formula & symmetry & system & functional & result \\
\hline
S₅Sb₄ & P2₁ & - & DD-RSH-CAM & calculated smallest direct gap 2.414 eV \\
AsFO₃S & P2₁/m & - & HSE06 & volume per atom 17.7 Å3/atom \\
Hg₂LiSe₄Tl & I4̄2m & - & PET-MAD-S 1.6 (machine-learned potential) & c44 19.55 GPa; largest normal-mode wavenumber at the simulation cell's Brillouin-zone center 326.8 cm-1; Poisson's ratio (Hill) 0.347; longitudinal wave velocity of the polycrystalline aggregate 2.823 km s⁻¹; polycrystalline transverse sound velocity 1.367 km s⁻¹; elastic Debye temperature θD 149.6 K \\
As₂Bi₃Ga₂In₃ & R3m & - & GAM & calculated VBM–CBM gap 0.00 eV \\
CuGaHg₂STe₃ & Cm & - & LDA & E_form -0.24 eV atom⁻¹ \\
NbZn2Ga & P4/mmm & -2.25% uniaxial strain along [100], other dimensions held & r2SCAN & mean density of states in a window of roughly ±0.2 eV centred on EF 0.194 states/eV per atom; mean magnitude of the group velocity on the Fermi surface 8.097 10⁵ m/s; E_strained − E_unstrained 6.327 meV atom⁻¹; uniaxial stress (tension positive) -6.006 GPa \\
AuBiOSe & Cmme & at the lattice parameters of AuBiOS & SCAN & mean density of states in a window of roughly ±0.2 eV centred on EF 0.039 states/eV per atom \\
AlTe & R3m & - & LDA & calculated smallest direct gap 1.560 eV \\
YAlTe3 & P21/m & - & PBEsol & volume per atom 34.4 Å3/atom \\
Au₂CS₃ & P2₁/m & - & HISS & calculated smallest direct gap 1.482 eV \\
AgHSe & Aem2 & - & r²SCAN+D3(BJ) & volume per atom 20.0 Å3/atom \\
SrLaAg2Sn2 & P-3m1 & - & optB86b-vdW & volume per atom 27.0 Å3/atom \\
Br₂H₂O₂PbSr & Cm & - & PBEsol+D3(BJ) & E_form -1.71 eV atom⁻¹ \\
BeCdS₂SeZn & P2₁ & - & HSE06 & bulk modulus 72 GPa \\
ordered Mg₃Al₀.₅In₀.₅ & P4/mmm & - & LAK & mean density of states in a window of roughly ±0.2 eV centred on EF 0.400 states/eV per atom \\
Al₆Co₄NbTa & I4/mmm & under biaxial strain of +1% in the (100) plane, other dimensions fixed & PET-OMAD-S (machine-learned potential) & E_strained − E_unstrained 3.031 meV atom⁻¹; average in-plane normal stress (+ tensile, − compressive) 3.668 GPa \\